DFT results

Q: What does HSE06 give for an iridium substitutional on ruthenium (Ir<sub>Ru</sub>) in RuLaCa<sub>2</sub>O<sub>6</sub> in R-3, rhombohedral (1 in 4) (remark: doubtful)?
A: The computed widest gap near the Fermi level is 1.233 eV.